First-principles data

AlGaV₂Se₈ (space group C2)
functional: r²SCAN
electron effective mass m*: 0.64 m_e

WSSe (space group P-3m1), two-dimensional crystal, 1 layer thick
functional: PBE+D3(BJ)
remark: doubtful
electron effective mass m*: 0.63 m_e

K₄ZnAsP (space group R3m)
functional: PBEsol
electron effective mass m*: 0.24 m_e

Sn₂SiGeO₈ (space group Pmmm)
functional: LDA
electron effective mass m*: 0.23 m_e

WMoS2Se2 (space group Pm)
functional: r2SCAN+D3(BJ)
electron effective mass m*: 0.64 m_e

YSc₂InN₄ (space group I-4m2)
functional: PBEsol
electron effective mass m*: 0.28 m_e

LaScBiAlO₆ (space group R3)
functional: PBE
electron effective mass m*: 1.17 m_e

SnSi₅C₆ (space group Pm)
functional: r²SCAN
electron effective mass m*: 0.29 m_e

In₂PBr (space group Pmn2₁), two-dimensional crystal, N = 2 layers
functional: LDA
remark: doubtful: the gap is so narrow that the bands may be inverted
electron effective mass m*: 0.26 m_e

SnPtS₄ (space group C2/m), two-dimensional crystal, 1 layer thick
functional: GLLB-SC
electron effective mass m*: 0.55 m_e

1T-HfSe2 (space group P-3m1), sheet, 2 layers
functional: PBE+D3(BJ)
electron effective mass m*: 0.32 m_e

3R-MoS₂ (space group R3m), two-dimensional crystal, 1 layer thick
functional: rev-vdW-DF2
electron effective mass m*: 0.46 m_e

Hf₂Ti₂N₄Br₃Cl (space group Pm)
functional: LDA
remark: doubtful
electron effective mass m*: 0.44 m_e

rhombohedral Bi₂Te₃ (space group R-3m), two-dimensional crystal, 1 layer thick
functional: LDA
electron effective mass m*: 0.09 m_e

In₃Al₂GaN₆ (space group C2/m)
functional: PBEsol
remark: doubtful
electron effective mass m*: 0.29 m_e

BiSbSeTe2 (space group R3m)
functional: r2SCAN+rVV10
electron effective mass m*: 0.18 m_e

Zn₃CdS₃Se (space group Amm2)
functional: PBE
electron effective mass m*: 0.13 m_e

ordered MoTe₀.₅S₁.₅, two-dimensional crystal
functional: RPBE
electron effective mass m*: 0.63 m_e

Rb₂CdI₂Cl₂ (space group I4/mmm)
functional: PBE
electron effective mass m*: 0.44 m_e

Mg₂SnZn₉O₁₂ (space group P31m)
functional: PBEsol
electron effective mass m*: 0.27 m_e

Mg₃SnSi₂N₆ (space group P31m)
functional: PBE
electron effective mass m*: 0.21 m_e

In₆P₅As (space group Cm)
functional: PBE
electron effective mass m*: 0.04 m_e

SnSiO4 (space group C2221)
functional: r²SCAN
electron effective mass m*: 0.54 m_e

ordered Hf₀.₅Zr₀.₅Se₂ (space group C2/m)
functional: r2SCAN+rVV10
remark: doubtful
electron effective mass m*: 0.49 m_e

Cs2FI (space group P4/mbm)
functional: PBE
electron effective mass m*: 0.39 m_e

Al₃Nb₃N₈ (space group Pm)
functional: rev-vdW-DF2
electron effective mass m*: 1.03 m_e

Be₃ZnS₂Te₂ (space group R3m)
functional: PBE
electron effective mass m*: 0.26 m_e

BiSb₅Te₉ (space group Cm)
functional: PBE+D3(BJ)
remark: doubtful: the gap is so narrow that the bands may be inverted
electron effective mass m*: 0.09 m_e

AgInCl₄ (space group P-1)
functional: LDA
electron effective mass m*: 0.43 m_e

Na₅CuSb₂ (space group R-3m)
functional: PBE+D3(BJ)
remark: doubtful: the gap is so narrow that the bands may be inverted
electron effective mass m*: 0.45 m_e

Cd₂Zn₈TeS₅Se₄ (space group Pm)
functional: LDA
electron effective mass m*: 0.12 m_e

Al₁₂As₉SbP₂ (space group Pm)
functional: LDA
remark: doubtful
electron effective mass m*: 0.32 m_e